formula & case & method & mean strain-clamped static permittivity, electronic plus ionic & ε_a at fixed strain (static, long axis) & constant-strain static dielectric constant, b-axis component & low-frequency dielectric constant along [001], the polar axis, at constant strain \\
\hline
polar orthorhombic (Pca21) ZrO2 with Se on 6.25% of the anion sites & stress-free, Zr32O60Se4 cell & HSE06 & 29.0 & 24.7 & 27.3 & 35.1 \\